Simulation summary

Q: What does r2SCAN give for an interstitial Rh atom in normal-density a-SiO2 generated by bond switching (charge 0, mean over cells) (remark: the glass is a bond-switching model)?
A: The Bader charge of Rh in the initial-state minimum before the hop is 0.02 e, the total magnetisation at the starting point of the migration path is 1 μ_B, the distance between Rh and the closest neighboring atom in the initial configuration for migration is 1.99 Å and the lattice strain energy of the amorphous network before the migration jump is 3.19 eV.

Q: What does r2SCAN give for N-vacancy-assisted migration of N-site Rh in TiTaN2 (I4_1/amd, No. 141) (an ordered alloy)?
A: The Bader charge on Rh in the most stable configuration is -1.55 e, the Rh magnetic moment in the lowest-energy configuration is 0 μ_B, the relaxation volume in the lowest-energy state is 12.0 Å^3, the d_min(Rh-Ti) in the lowest-energy configuration is 2.22 Å, the d_min(Rh-Ta) in the lowest-energy configuration is 2.43 Å and the d_min(Rh-N) in the lowest-energy configuration is 2.88 Å.

Q: What does r2SCAN give for a-C:H (36% H) containing one added Rh atom (charge 0, mean over cells) (remark: the glass is a bond-switching model)?
A: The Bader charge of Rh in the initial-state minimum before the hop is 0.32 e, the total magnetisation at the starting point of the migration path is 1 μ_B, the distance between Rh and the closest neighboring atom in the initial configuration for migration is 2.06 Å and the lattice strain energy of the amorphous network before the migration jump is -0.39 eV.

Task: estimate the r2SCAN result for the Rh interstitial in TiSi (Pnma, No. 62).
Answer: Bader charge on Rh -1.52 e, atomic magnetic moment of rhodium 0 μ_B, defect relaxation volume 22.6 Å^3, shortest Rh-Si interatomic distance 2.33 Å and shortest Rh-Ti interatomic distance 2.34 Å

Q: What does r2SCAN give for vacancy-mediated migration of Rh in TiB2 (P6/mmm, No. 191) (on Ti's site, paired with a vacancy of Ti)?
A: The Bader charge on Rh in the most stable configuration is 0.13 e, the Rh magnetic moment in the lowest-energy configuration is 0 μ_B, the relaxation volume in the lowest-energy state is -1.4 Å^3, the d_min(Rh-B) in the lowest-energy configuration is 2.33 Å and the d_min(Rh-Ti) in the lowest-energy configuration is 2.99 Å.

Q: What does r2SCAN give for interstitial Rh diffusion in RuSi (Pm-3m, No. 221)?
A: The Bader charge on Rh in the most stable configuration is -1.29 e, the Rh magnetic moment in the lowest-energy configuration is 0 μ_B, the relaxation volume in the lowest-energy state is 27.7 Å^3, the d_min(Rh-Si) in the lowest-energy configuration is 2.14 Å and the d_min(Rh-Ru) in the lowest-energy configuration is 2.22 Å.

Q: What does r2SCAN on r2SCAN+rVV10 geometries give for a surface Rh atom (bonded to 9 Rh, and to Pt of the adsorbate; level with the adsorbate-free surface's top heavy atom; one of 2 alike) beside intact adsorbed Pt(MeCp)Me3 on bare Rh(111) (coverage 1.01 per nm²) (remark: partly dissociated, with a bond stretched by over 18%)?
A: The Bader effective charge of rhodium in the ground state is -0.07 e, the atoms-in-molecules (AIM) charge on Rh with the core vacancy present and its charge counted is -0.18 e and the peak-to-peak variation of the initial-state rhodium 3d5/2 shift among like atoms is 0.23 eV.

Q: What does r2SCAN give for a Rh-for-Ti substitution in TiAlN2 (I4_1/amd, No. 141) (an ordered alloy)?
A: The Bader charge on Rh is 0.79 e, the atomic magnetic moment of rhodium is 0.65 μ_B, the defect relaxation volume is 2.1 Å^3 and the shortest Rh-N interatomic distance is 2.11 Å.